When IrFe3Ru5 (space group Imm2) is calculated with HSE06 (remark: doubtful: it includes the strain energy of another functional's geometry), the formation energy referenced to the I4/mmm phases of IrRu8 and IrFe8 is -51.82 meV per atom.